When an In atom (with a share of the trapped electrons; neighbours O at 2.14, 2.21, 2.24 and 2.36 Å; nearest metal Ga at 2.80 Å; 1.82 Å from the defect) at an O vacancy (charge 0; the missing O was bonded to 1 In, 1 Ga and 1 Zn; nearest metals Ga at 1.6 Å, In at 1.8 Å, Zn at 1.9 Å, Zn at 3.1 Å and Zn at 3.1 Å) in low-density amorphous structure of InGaZnO4 at 5.53 grams per cubic centimetre is calculated with LAK on r2SCAN geometries (remark: such values missed their lab check, which had only other elements; a learned potential made the glass; includes a lasting rearrangement of the glass), the ¹¹⁵In quadrupolar coupling constant C_Q is -205 MHz and the quadrupolar asymmetry parameter ηQ is 0.40.